crystal & symmetry & system & method & remark & result \\
\hline
beta-N4Si3 & - & As_Si defect, charge state -1, off-site As (interstitial–vacancy-like), free-carrier scattering neglected, defect concentration 1×10²⁰ cm⁻³, directionally averaged & PBEsol (partly with r2SCAN force constants) + T-matrix and Boltzmann transport & the same calculation in r2SCAN missed its lab check on dopants that give free carriers; may not be converged in the phonon mesh; this method makes the pure crystal's conductivity far too high & phonon thermal conductivity at 300 K with the defect's mass mismatch but unchanged force constants 100 W m⁻¹ K⁻¹ \\
clean (100) surface of TiN & - & reaction [C4H10O3Si]H* + MoO2Cl2 → [C4H10O3Si]MoOCl2(OH)* at a full inhibitor layer of butyltrihydroxysilane (bound by Si(nBu)(OH)3 → SiC4H11O3* + ½ H2; 5.6 per nm²), less one molecule per cell,, 1.78 nm² supercell, gas pressure 10 Pa & transition-state theory on rev-vdW-DF2//r2SCAN+rVV10 & not checked against measurements; from a constrained structure, not a true saddle; the rate leaves out the wait in a deeper state, so may be far too fast; the top may be a constrained point on the way into the layer; with estimated vibrations & Arrhenius activation energy Ea with the adsorbed state as initial state, T = 400 °C 0.80 eV; log10(k/s⁻¹) from the adsorbed state at 400 °C 8.8; log10 of the rate constant of the reverse reaction in s⁻¹ at 400 °C 5.4; log10 of the forward turnover frequency in s⁻¹ at 400 °C, neglecting the reverse reaction -0.9 \\
CH3C(O)O/Ir(211) & - & - & rev-vdW-DF2 & - & minimum bond length from adsorbed-species oxygen to surface iridium 2.05 Å; d_max(C-H) within the adsorbate 1.10 Å; C-C bond length of the adsorbed species 1.50 Å; intra-adsorbate C–O bond length 1.28 Å \\
SiTi & No. 62 & hydrogen displaced off-center from the silicon lattice site & PBEsol + defect scattering theory & not checked against measurements; only the initial slope, as a whole at.% may add far less; may not be converged with the cell's size & direction-averaged residual resistivity per atomic percent in the dilute limit 66.2 μΩ cm per at.% \\
Fe adatom on freestanding 1H-MoS2 (monolayer) with one Mo atom substituted by Nb & - & - & rev-vdW-DF2 on r2SCAN+rVV10 geometries & the same calculation in r2SCAN+rVV10 missed its lab check; the path crosses beside the opening & ETS − E_free atom for penetration through the sheet -1.01 eV; saddle-point energy for permeation through the sheet, relative to an adatom on the pristine sheet 1.27 eV \\
amorphous SiO2 with a surface OH density of 4.1 nm⁻² & - & band of the bend of SiH bonded to two Cl and O (the lower in wavenumber of 2 such; one mode per cell) at the reacting site before the step O-SiHCl2* + H2O → O-SiHCl(OH)* + HCl (earlier: SiHCl3 binds at O-H and loses Cl as HCl), simulation cell of 1.5 nm² & GGA-PBEsol & not checked against measurements; one small patch, and a learned potential made the glass & IIR per cell (E ⊥ surface) 27 km/mol \\
C6H7O7⁻(aq) & - & singlet, protonated at alcohol O and carboxyl O ×2; ligand, in any protonation state: citrate & ωB97M-V/SMD//B3LYP-D4 with no outer waters & - & IAO partial charge of the most negatively charged donor atom -0.74 e; partial charge on the most positive H atom from intrinsic atomic orbital analysis 0.428 e \\
a-HfO2 (6.7 OH/nm²) & - & O atom (in CH3O3S; bonded to S) of reacted MeSO3H (split into CH3O3S (on Hf) and H (on O)), coverage 0.84 × 10¹⁴ cm⁻² & r2SCAN on r2SCAN+rVV10 geometries & one small patch, and a learned potential made the glass; other products may be lower & Q_Bader of O (ground state) -1.35 e; Bader charge on core-ionised O, counting the hole's positive charge -0.75 e; ΔN_Bader of the adsorbate (core-hole state minus ground state, overestimates charge transfer) 0.12 \\
near-interfacial Si DB (back bonds to 2 O and 1 Si) in the SiO2/Si0.75Ge0.25(110) structure with Si0.75Ge0.25 constrained in-plane to the Si lattice & - & 1.4 Å into the amorphous SiO2 from interface 1, total charge 0, reaction: Si• + HCl → Si-Cl + H & HISS & one path at one site in one model; not checked against measurements & energy of the reaction-path starting point relative to the neutral dangling bond and HCl at infinite separation 0.59 eV; TS energy referenced to the separated reactants, neutral dangling bond and gas-phase HCl 1.36 eV; EFS − E(DB⁰) − E(HCl, gas) 0.46 eV; ΔE of reaction, isolated reactants to isolated products 0.36 eV \\
fluorinated monoclinic HfO2(-111), with 18.3 F per nm² & - & reaction Hf(acac)4* → Hf vacancy + Hf(acac)4(g) at a top Hf atom (originally bonded to already come out onto the surface, 6.3 Å from its site, and has 6 F), in a rebuilt form of the surface, 1.31 nm² cell & rev-vdW-DF2//r2SCAN+rVV10 & not checked against measurements; a state may be metastable; crowded by its periodic images; the surface has many rebuilt forms, and lower ones may exist; the surface is metastable, as it has a lower form & desorption energy of the etching product 3.13 eV \\
the gas-phase dissociative electron attachment e⁻ + SiH3(OiPr) → SiH2(OiPr)⁻ + H & - & - & PBE0-D3(BJ)//ωB97X-D3(BJ) & not checked against measurements & thermochemical onset at 0 K 2.50 eV \\
neutral S atom interacting with a neutral As atom in vacuum & - & head-on approach along the lowest potential curve found, at the stated c.m. energy & scalar-relativistic r2SCAN & not checked against measurements & minimum approach distance at an energy of 1 eV 1.591 Å; minimum approach distance at an energy of 3 eV 1.538 Å; minimum approach distance at an energy of 10 eV 1.416 Å; minimum approach distance at an energy of 30 eV 1.235 Å; minimum approach distance at an energy of 100 eV 0.969 Å; minimum approach distance at an energy of 300 eV 0.722 Å \\
low-density amorphous structure of InGaZnO4 at 5.24 grams per cubic centimetre & - & Zn atom (bonded to 4 O; 2.53 Å from the defect) at interstitial H (charge +1; as a hydroxyl; nearest metals Ga at 2.4 Å, Zn at 2.5 Å, Ga at 2.7 Å, Ga at 3.4 Å and Zn at 3.5 Å) & HSE06 on r2SCAN geometries & such values missed their lab check; a learned potential made the glass; the sign means little, as η is near 1 & zinc-67 quadrupolar coupling C_Q -17.9 MHz \\
fluorinated β-Ga2O3(010), with 11.6 F per nm² & - & reaction Ga(tfac)2* + F* → Ga vacancy + GaF(tfac)2(g) (tfac = trifluoroacetylacetonate) at a top Ga atom (originally bonded to 3 F and 2 O), 1.37 nm² cell & HSE06-D3(BJ)//r2SCAN+rVV10 & not checked against measurements; a state may be metastable; the surface is metastable, as it has a lower form & desorption energy of the etching product 3.85 eV \\
reaction CoH(PF3)4(g) + 2 SiH2I2(g) → CoSi(s) + SiI4(g) + 4 PF3(g) + 5/2 H2(g) & - & - & rev-vdW-DF2 & this method missed its lab check, putting depositions too far uphill & ΔEel for the reaction 0.70 eV; reaction free energy at 200 °C with each gas at 1 bar -2.55 eV; reaction free energy at 300 °C with each gas at 1 bar -3.16 eV; reaction free energy at 400 °C with each gas at 1 bar -3.76 eV \\
substitutional Ir on one Si site 3.1 Å below the Si-terminated C54-TiSi2(111) surface & - & indices refer to a cell with a < b < c & rev-vdW-DF2 & this method missed its lab check on pure metals; the clean surface is partly reconstructed & substitutional energy of Ir at the Si site (μ_Ir and μ_Si from the pure solids) 0.30 eV; seg. energy (ref. like site at depth 4.4 Å, negative favors this site) -0.28 eV \\
anatase-phase TiO2 with 1 Ga substituted for Ti and 1 H inserted interstitially in a cell of 8 formula units & - & minimum-energy configuration among those examined, no residual stress, sp. gr. P1, anatase parent-cell axes (a ≤ b), monodomain at constant strain and 0 K & DFT-LDA & the same calculation in r2SCAN+rVV10 missed its lab check & large-signal permittivity along b over ±1 MV/cm 44.7; electric-field-induced polarisation at 1 MV/cm along the stiffer of +b and −b 3.83 μC/cm2; stored energy density at 1 MV/cm along the b axis for the stiffer field polarity 1.90 J/cm³; b-axis polarisation at 1 MV/cm relative to zero field (softer sense) 3.91 μC/cm2; stored energy density at 1 MV/cm along the b axis for the softer field polarity 1.95 J/cm³ \\
amorphous indium gallium zinc oxide with an atomic ratio of In:Ga:Zn = 2:1:3 & - & Ga atom (bonded to 5 O; to 4 O without the defect; 3.12 Å from the defect) at an O vacancy holding one H (charge +1; as H on metal; the missing O was bonded to 1 In and 2 Zn; nearest metals Zn at 2.0 Å, Zn at 2.2 Å, In at 2.5 Å, Zn at 3.0 Å and In at 3.1 Å) & r²SCAN & not checked against measurements; a learned potential made the glass; without the cell's charged background, about 0.2 eV higher per unit of positive charge; with the core hole its sign may differ & Ga 1s BE shift (initial state only) vs. mean Ga BE of the defect-free film -0.38 eV; initial-state chemical shift of the Ga 1s XPS binding energy from the same atom's defect-free value -0.20 eV \\
fluorinated α-Al2O3(0001), θ(F) = 10.2 nm⁻² & - & reaction Al* + 3 F* + 2 SiI4(g) → Al vacancy + AlFI2(g) + 2 SiFI3(g) at a top Al atom (originally bonded to 3 F and 3 O), after surface restructuring, in a cell of 1.37 nm² & r2SCAN+rVV10 & this method missed its lab check on which materials etch; the starting site has a lower form; the surface has many rebuilt forms, and lower ones may exist & energy change of the overall reaction per etched atom 4.23 eV \\
3C-SiC (space group F-43m) doped with 1.5×10²¹ cm⁻³ N occupying 3.12% of the C sites & - & periodic charge-neutral doping, pristine r2SCAN lattice constants, SOC not included & r²SCAN & not checked against measurements & Fermi-surface band velocity as a fraction of the undoped band's, corrected for folding by the dopant superlattice 1; spectral weight of the band crossing EF after unfolding 95 %; N band character at EF 2.2 %; contribution of the replaced host atom to the band at the Fermi surface before doping 0.9 % \\
AgCu4Zr & No. 216 & r2SCAN-relaxed structure & HSE & - & Sharvin conductance per unit area through the (001) plane 0.640 ×10¹⁵ S/m²; Sharvin conductance per unit area through the (110) plane 0.676 ×10¹⁵ S/m²; Sharvin conductance per unit area through the (111) plane 0.668 ×10¹⁵ S/m² \\
rock-salt MgO & - & Al_Mg defect, defect charge of +1 & r²SCAN & - & Al off-centering distance d_off 0.00 Å \\
vitreous Zr2Al2O7 & - & reaction Al-O + NH3 → Al-NH2 + H-O of one molecule with one Al-O bond, one scissile bond (1.83 Å, chosen for a low TS), attacked Al center bound to 5 O, leaving-group O to 2 Al and 1 Zr at 111° and 127° to the scissile bond & rev-vdW-DF2 on r2SCAN+rVV10 geometries & the same calculation in r2SCAN+rVV10 missed its lab check on reaction energies; a learned potential made the glass; other bonds change too; the search is unsure in glasses with a metal; the attacked bond doesn't fully break & reaction energy relative to the gas-phase molecule and the pristine glass (negative = exothermic) 0.65 eV \\
clean molybdenum (110) surface & - & reaction [C5H13O2Si]* + Mo(PhEt)2 → [C5H13O2Si]Mo(PhEt)* + PhEt (Mo(PhEt)2 = bis(ethylbenzene)molybdenum) at a full inhibitor layer of trimethoxy(propyl)silane (bound by Si(nPr)(OMe)3 → SiC5H13O2* + CH2O* + ½ H2; 2.0 per nm²), 1.54 nm² supercell, gas pressure 10 Pa & transition-state theory on rev-vdW-DF2//r2SCAN+rVV10 & not checked against measurements; from a constrained structure, not a true saddle; with estimated vibrations & log10(k/s⁻¹) from the adsorbed state at 250 °C -2.3 \\